Calculated properties

Ag_4 on hydroxylated m-HfO2(-111) (2.3 terminal and 2.3 bridging OH groups per nm²), no chemical reaction with the support / r2SCAN+rVV10 (remark: this method missed its lab check) / energy of the heaped or upright form relative to the flat-lying form: 0.42 eV
4-atom In nanocluster on a bare rutile TiO2(110) support, no chemical reaction with the support / r2SCAN+rVV10 (remark: this method missed its lab check; a larger cell may hold a lower, longer shape; depends on the slab's thickness) / energy of the heaped or upright form relative to the flat-lying form: 0.50 eV